Computed values

RPBE run on Co3NiCu in R3m (remark: doubtful: it includes the strain energy of another functional's geometry) finished: formation energy from the elements = 0.09 eV atom⁻¹
PET-OMAD-S+D3(BJ) (machine-learned potential) run on ordered In0.75Ga0.25Se in P3m1, +1% axial strain in the [0001] direction finished: V/N = 26.5 A^3/atom